Simulation summary

## Hf3ZrC2N2 [C2/m, monoclinic], neutral hafnium vacancy (next to 3 C and 3 N), relative to the pure elements, supercell of 32 atoms
HSE06 results
remark: doubtful: it includes the strain energy of another functional's geometry
defect formation energy: 5.23 eV

## TiRhCoZn [F-43m, cubic], neutral titanium vacancy, relative to the pure elements, supercell of 32 atoms
PET-OMat-S (machine-learned potential) results
defect formation energy: 3.56 eV